Calculations on a shorted capacitor of monoclinic (P21/c) Hf0.5Zr0.5O2 (001) between Ru(0001) electrodes (8 cation planes thick, ordered alloy, clamped to the polar phase's lattice, twofold axis a along the polar phase's long axis, hcp Ru strained to fit the film, abrupt single-domain model, at the narrower of its two interfaces) with r²SCAN+rVV10 (remark: not checked against measurements; the electrode is strained by up to 5.9%) yield an interlayer spacing between the last cation layer of the film and the first electrode layer of 2.79 Å, an interface-plane rumpling on the electrode side of 0.25 Å, a Bader charge per unit area of the electrode half nearer the interface of 0.51 e/nm², an average atoms-in-molecules (AIM) charge q(O) of the film's outermost oxygen of -1.23 e and a maximum height of the film's O atoms above its outermost cation plane of 1.07 Å. With rev-vdW-DF2//r²SCAN+rVV10, we obtain for the reaction N-H* + Ru(tmm)(CO)3 → N-Ru(CO)3(tmm·H)* (Ru(tmm)(CO)3 = tricarbonyl(trimethylenemethane)ruthenium) at a full inhibitor layer of methanesulfonic acid (bound by MeSO3H + NH2* → CH3SO3* + NH3; 3.4 per nm²) on amorphous Si3N4 with 4.3 NH2 and 4.3 NH per nm² (1.16 nm² cell) (remark: not checked against measurements; a higher saddle may lie on the way; from a constrained structure, not a true saddle; its edge-sharing tetrahedra may be unusually reactive; one patch of a glass that a learned potential made; the slab has a lower form; the true top may be higher) a transition-state energy referenced to the reactants at infinite separation of 2.49 eV, an activation energy from the adsorbed state of 3.03 eV and a change in transition-state energy on inhibition, inhibited minus uninhibited, most favourable site on each surface of 2.10 eV. Calculations on the reaction TaF(NH2)(g) + e⁻ → TaF(g) + NH2⁺(g) + 2e⁻ with CCSD(T)//ωB97X-D3(BJ) (remark: not checked against measurements; a ground state's spin is unsure; spin-contaminated) yield a thermochemical onset at 0 K of 15.55 eV. With rev-vdW-DF2, we obtain for C_Rh in the first atomic plane of stepped Rh(211) (off-site relaxation of C) a z(C) − z(top atoms of clean surface) of -0.56 Å, a C displacement from the ideal lattice site of 1.90 Å, a closest carbon–rhodium contact distance of 1.92 Å, a net Bader charge of C of -0.42 e and a maximum atomic displacement d_max in the host of 0.12 Å. Calculations on an O atom (bonded to 2 In and 2 Zn; 1.90 Å from the defect) at interstitial H (charge -1; as a hydroxyl; nearest metals Zn at 2.3 Å, Zn at 2.5 Å, In at 2.6 Å, In at 2.6 Å and In at 2.9 Å) in amorphous In-Ga-Zn oxide (In:Ga:Zn = 3:1:2) with r2SCAN (remark: such values missed their lab check; a learned potential made the glass; it may ionize in a larger cell; metals trap two of the electrons, and in HSE06 such forms are almost never as stable as charge +1) yield a ¹⁷O quadrupole coupling C_Q (eQV_zz/h) of -2.16 MHz and an electric field gradient asymmetry parameter of 0.78. With r2SCAN, we obtain for a Hf dopant on a Ga site in GaP a QTAIM charge of the Hf atom with the defect in the +1 charge state of 1.93 e and a QTAIM charge of the Hf atom with the defect in the -1 charge state of 1.57 e. Calculations on gaseous IrCp(N2) (name: (cyclopentadienyl)(dinitrogen)iridium) with B2GP-PLYP-D3(BJ)//ωB97X-D3(BJ) (remark: the singlet is spin-contaminated, so the true gap is probably about twice this) yield an electronic energy of the singlet state with respect to the triplet state of 0.13 eV. With r2SCAN, we obtain for wurtzite Ga0.75Sc0.25N with Y on 16.7% of the cation sites (stress-free, one quasi-random Ga28Sc12Y8N48 cell, single domain) (remark: the same calculation in r2SCAN+rVV10 missed its lab check) a piezoelectric coefficient d33 of 22.5 pm/V, a piezoelectric coefficient d31 of -8.6 pm/V, a piezoelectric coefficient d15 of -3.7 pm/V and a d33,f with in-plane substrate clamping, along c of 11.65 pm/V. With r²SCAN+rVV10, we obtain for the etch step F2(g) → F (on a further Si and a further Si) + F (on a further Si), with the surface's Si-Si parted (the first reaction of F2 near the Si-Ge back bond of (*Ge)SiF3; once the site has reacted with 2 F2; Ge in place of two of the site's Si neighbours) on F-terminated Si(100)-(2×1), one F per dimer atom (1.18 nm^2 surface supercell) (remark: the saddle may be that of another motion) a F-F interatomic distance at the saddle point, a bond the reaction breaks of 1.41 Å and a minimum possible magnitude of the TS imaginary frequency of 50 cm-1. With HSE06-D3(BJ)//r²SCAN+rVV10, we obtain for H2 adsorbed on a full inhibitor layer of acetic acid (bound by AcOH + OH* → C2H3O2* + H2O; 4.5 per nm²) on hydroxylated monoclinic ZrO2(-111), with 4.5 bridging OH per nm² (1.33 nm² cell) (remark: r2SCAN+rVV10 missed its lab check on layers' densities and losses) a molecular ΔE_ads (negative for binding) of -0.23 eV. With r²SCAN+rVV10, we obtain for a H interstitial in InAs a QTAIM charge of the H atom with the defect in the +1 charge state of -0.32 e. With optB88-vdW//rev-vdW-DF2, we obtain for Ir(acac)(CO)2 adsorbed on Ir(111) precovered with 11.2 Al per nm² (1.61 nm² cell, acac: acetylacetonate) (remark: the same calculation in rev-vdW-DF2 missed its lab check on clean surfaces; the surface itself rearranges; a bond is so stretched that an adsorbate may be little more than its pieces; the layer rearranges into a higher form than its reference, and a lower one may exist; it may split as it lands; the search may have missed a lower arrangement of the layer; it binds differently on the clean surface) a coverage-induced change in adsorption energy from the clean surface (positive if weaker) of -1.11 eV.